compound & system & method & remark & shear-type domain boundary energy (Frenkel-Kontorova) [eV/nm] & tensile DW energy (FK model) [eV/nm] & domain wall width w_tensile (FK model) [nm] \\
\hline
parallel WSe2 bilayer whose stacking order changes from AbA BcB to AbA CaC as one layer slides over the other & layers pressed together at 0.5 GPa, registry given from bottom to top, anions as capital letters & LDA & not checked against measurements & 1.163 & 1.811 & 5.47 \\
sliding parallel H-MoTe2 bilayer (initial stacking AbA BcB, final stacking AbA CaC) & layers pressed together at 4 GPa, registry given from bottom to top, anions as capital letters & r2SCAN+rVV10 & not checked against measurements & 1.392 & 2.241 & 3.49 \\
sliding α-In2Se3 vdW bilayer (inner cation planes fourfold coordinated, initial stacking AcBbA BcCaB, final stacking AcBbA CaAbC) & biaxially strained by +2%, stacking written from the bottom layer up, anion sites capitalized & rev-vdW-DF2 & not checked against measurements; a layer's own planes slip at some shifts, so it may keep its form only by symmetry; sensitive to the choice of valence shells & 0.639 & 1.147 & 5.68 \\
an antiparallel bilayer of SnS2 sliding from AbC AcB to AbC BaC stacking & at -4% biaxial strain, sites lettered from the bottom, anions in capitals & optB86b-vdW & not checked against measurements; sensitive to the choice of valence shells & 0.730 & 1.226 & 6.91 \\
an antiparallel bilayer of SnSe2 sliding from AbC AcB to AbC BaC stacking & at +4% biaxial strain, sites lettered from the bottom, anions in capitals & r2SCAN+rVV10 & not checked against measurements & 0.756 & 1.197 & 4.46 \\